SevenNet-l3i5 (machine-learned potential) predicts that TiCu3Ni2 (R3m) has a heat of formation of -0.14 eV atom⁻¹.